DFT results

We ran OFR2 on CoNi5Cu4 in P4/mmm and found that its DOS near E_F (about ±0.4 eV) is 1.224 states/eV per atom, its spin polarisation near the Fermi level is -24.25 % and its highest spin moment of any atom is 1.747 μB.
We ran vdW-DF-cx on the (1 1 0) CoIr4Ru4 surface in #139 (11.3 Å film) and found that its WF is 5.1 eV.
We ran r2SCAN meta-GGA on Au3CuZrLi in #160 and found that its enthalpy of formation is -0.3 eV/atom.
When MnP-type PdSi in #62 is calculated with AM05, the DOS near E_F (about ±0.4 eV) is 0.283 states/eV per atom.
We ran HSE06 hybrid DFT on Te substituting for S in LiCNS in Pnma (1 in 16) and found that its a is 12.86 Å, its unit-cell edge length b is 3.725 Å, its cell parameter along the c axis is 5.312 Å, its mean nearest-neighbor distance d_NN of the dopant site is 2.008 Å and its change in cell volume per atom is 3.013 %.
When a Vac_Se[0] center in HgLiCsSe2 in #12 (30-atom cell, from the pure elements) is calculated with r2SCAN meta-GGA, the formation enthalpy is 1.7 eV.
When the (0 1 0) AlAu6Y surface in #12 (10.8 Å film) is calculated with DFT (PBEsol) (remark: doubtful), the DOS near E_F (about ±0.2 eV) is 0.317 states/eV per atom.
We ran r2SCAN+D3(BJ)-ATM+SOC on a Vac_Pd[0] center (5-fold site) in Bi4AgPd3Sr2 in #115 (30-atom cell, from the pure elements) (remark: doubtful: it includes the strain energy of another functional's geometry) and found that its formation enthalpy is 0.5 eV.
We ran PET-OMat-S (machine-learned potential) on Mn3C2 in R-3c and found that its B_0 is 193 GPa.
We ran r2SCAN+SOC on Ag4Pt11Ir in #38 (close pair) (remark: doubtful: it includes the strain energy of another functional's geometry) and found that its energy change ΔE on forming the pair from isolated defects is -0.080 eV.
We ran r2SCAN meta-GGA on GaMgBi2 in P4/mmm (remark: doubtful: the cell and its end members may not have kept one structure) and found that its E_mix (ref. GaBi3 and GaMg3, both Pm-3m) is -44.61 meV per atom.
When an ultrathin sheet of GaIn5TeSe5 in #8 (1 layer) is calculated with HSE06+D3 (remark: doubtful), the electron affinity χ is 4.0 eV.
When the (11-20) surface of SrIr2CuGa4 in R-3m (4.2 Å film) is calculated with DFT (PBEsol), the surface energy is 1.1 J/m^2.
When Na3Ba3PBi2 in #189 is calculated with r2SCAN-L (remark: doubtful: it includes the strain energy of another functional's geometry), the enthalpy of formation is -0.9 eV/atom.
When the (0 1 0) CrSrBaO4 surface in #11 (11.5 Å film) is calculated with SevenNet-l3i5 (machine-learned potential), the surface energy is 0.4 J/m^2.
When the (010) surface of LaYO4 in Cm (5.9 Å film) is calculated with EV93, the ionization potential (IP) is 3.2 eV.
When Ir3Rh in P4/mmm is calculated with r2SCAN meta-GGA, the DOS near E_F (about ±0.4 eV) is 0.978 states/eV per atom.
We ran PET-OMat-S (machine-learned potential) on WNb in #227 and found that its mean atomic volume is 17 Å^3/atom.
When the (1 0 0) Ag2MgGeTe4 surface in #121 (15.8 Å film) is calculated with HSE06 hybrid DFT, the calculated minimum direct energy gap is 0.786 eV.
We ran SOGGA on a Vac_K[0] center (site 2 of 2) in Cu2K4AsSb in #38 (32-atom cell, from the pure elements) (remark: doubtful: it includes the strain energy of another functional's geometry) and found that its formation enthalpy is 1.4 eV.
When Rb2GeCl4Br2 in #139 is calculated with PBEsol0 (remark: doubtful), the calculated largest energy gap near the Fermi level is 3.282 eV.
We ran DFT-LDA on a (001) film of NiSi (about 11 Å thick) and found that its WF is 4.6 eV.
We ran MEAM (force field) on VCo5 in Cmmm and found that its mean atomic volume is 11 Å^3/atom.
When the (1 1 0) ordered W0.5Mo0.5Ge2 surface in #123 (11.7 Å film) is calculated with vdW-DF3-opt1 (remark: doubtful: it includes the strain energy of another functional's geometry), the surface energy is 2.0 J/m^2.
When NiCoRu in #107 is calculated with PBEsol+DMFT, the largest long-lived d-shell local moment in the paramagnetic state is 0.619 μB, the maximum instantaneous local moment of a d shell is 1.596 μB and the quasiparticle mass renormalisation is 1.785.
We ran WC on the (1 0 0) SnPb4Se2Te3 surface in #107 (6.7 Å film) and found that its ionization potential (IP) is 4.3 eV.
When an In_Sb[0] center (site 2 of 2) in ordered InAs0.25Sb0.75 in #121 (32-atom cell) is calculated with SG4, the calculated electronic gap between occupied and empty levels is 0.000 eV.
We ran r2SCAN+rVV10 on an As_Bi center (site 1 of 3) in ordered Hf0.25Zr0.75Bi in #59 (1 in 16) and found that its DOS near E_F (about ±0.4 eV) is 0.535 states/eV per atom.
When a Vac_Zn[0] center in ZnRh4Ge2 in #123 (28-atom cell) is calculated with HSEsol, the DOS near E_F (about ±0.4 eV) is 0.331 states/eV per atom.
When a Hf_Bi center (3-fold site) in TiBi2CaO6 in #146 (1 in 6) is calculated with HSE06 hybrid DFT, the calculated largest energy gap near the Fermi level is 2.014 eV, the calculated electronic gap between occupied and empty levels is 1.710 eV, the net spin magnetic moment per cell is 1 μB and the highest spin moment of any atom is 0.424 μB.
We ran DFT (PBEsol) on Co2RhFe3 in #123 and found that its enthalpy of formation is 0.0 eV/atom.
We ran r2SCAN+D3(BJ) on an ultrathin sheet of SbSe2 in #164 (1 layer) and found that its cleaving energy is 0.3 J/m^2.